Calculated properties

K2FeCr2O8·2H2O in P-1
functional: r2SCAN+U shifted to the HSE06 gap
photon energy hν at the 10 per micron onset of direct absorption: 3.17 eV
linear absorption coefficient (direct transitions, 589 nm): 6.3 per μm

W3MoSe2S6 in P-6m2
functional: r2SCAN+rVV10 shifted to the HSE06 gap
photon energy hν at the 10 per micron onset of direct absorption: 2.37 eV
linear absorption coefficient (direct transitions, 589 nm): 5.7 per μm
ideal solar conversion efficiency of a 0.5 micron thick PV cell without phonon-assisted absorption: 11.6 %